{"compound": "GeSi5", "space_group": "P3m1", "system": "(11-20) surface, 5.8 Å film, hydrogen-capped", "method": "HSE06@PBE", "calculated smallest direct gap [eV]": 2.151}
{"compound": "CaWO4", "space_group": "I41/a", "measured": "a = 5.242, c = 11.372 Å (scheelite, 298 K, X-ray diffraction), density 6.1 g/cm³ (scheelite, synthetic)", "method": "GGA-PBE", "lattice constant a [Å]": 5.315, "lattice constant c [Å]": 11.52, "density [g/cm³]": 5.875, "mean distance to the nearest neighbour [Å]": 1.919, "shortest distance between two atoms [Å]": 1.809}
{"compound": "GeSi3", "space_group": "P3m1", "system": "Al substituting for Ge, under -1.5% of biaxial strain in the (0001) plane, 1 in 9", "method": "GGA-PBE", "lattice constant a [Å]": 3.844, "lattice constant c [Å]": 6.511, "mean distance from the doped site to its 4 nearest neighbours [Å]": 2.420, "change in volume per atom [%]": 0.509}
{"compound": "SnGe3", "space_group": "P-3m1", "system": "In substituting for Ge (site 2 of 3), 1 in 24", "method": "r2SCAN+D3(BJ)-ATM", "remark": "doubtful", "net spin moment of the cell [μB]": 0.132, "largest spin moment on one atom [μB]": 0.009}